First-principles data

SeS (space group C2), 33% unlike-species pairs, C2 ordering
functional: PBE+D3(BJ)
remark: doubtful
lattice parameter b: 4.146 Å
unit-cell edge length c: 7.309 Å